Computed values

Crystal, Symmetry, Case, Theory, Remark, Surface energy [J/m^2], lab value
SrIrSi (001), No. 198, 12.9 Å thick film, r2SCAN meta-GGA, -, 1.07, -
WMo, Amm2, "(010) surface, 4.4 Å film", r2SCAN meta-GGA, -, 3.13, -
MgPb2Se3 (10-10), No. 164, 7.2 Å thick film, HSE06 hybrid DFT, -, 0.37, -
Al, P4132, "(001) surface, 6.9 Å film", r2SCAN+D4, -, 1.09, "Al (Fm-3m): mean surface energy = 1.1 J/m² (300 K, approximate)"
MnFe2Ni, R-3m, "(11-20) surface, 4.9 Å film", GGA-PBEsol, doubtful, 3.04, -
MoNi8 (100), No. 139, 14.9 Å thick film, HSE06 hybrid DFT, doubtful: it includes the strain energy of another functional's geometry, 2.46, -
AgAl6 (101), No. 139, 8.6 Å thick film, EAM (force field), -, 1.06, -
TiCoSn (10-10), No. 194, 11.4 Å thick film, r2SCAN meta-GGA, -, 1.95, -
RhAuCuZn (110), No. 216, 4.3 Å thick film, HSE12s, doubtful: it includes the strain energy of another functional's geometry, 1.33, -
Y3AgZn2 (110), No. 123, 5.0 Å thick film, r2SCAN meta-GGA, -, 1.17, -
Zr4N5 (100), No. 87, 14.4 Å thick film, DFT-LDA, doubtful: it includes the strain energy of another functional's geometry, 1.67, -
Cu8Ge, I4/mmm, "(100) surface, 7.6 Å film", r2SCAN+SOC, doubtful: it includes the strain energy of another functional's geometry, 1.61, -